DFT results

According to PBEsol, Hf2TiCoV4Ge4 in Amm2 (remark: doubtful: the cell and its end members may not have kept one structure) has an energy relative to the composition-weighted average of HfTiV2Ge2 and HfCoV2Ge2 in their I4mm forms of 20.32 meV per atom.